DFT results

Au-Ag-In compound Au6AgIn2 (P42/mnm), (1 0 0) face, t_film = 17.8 Å by vdW-DF-cx => density of states within about 0.2 eV of the Fermi level 0.322 states/eV per atom
Mo-Pt compound MoPt5 (P-62m), (10-10) face, t_film = 8.3 Å by HSE => density of states within about 0.2 eV of the Fermi level 0.791 states/eV per atom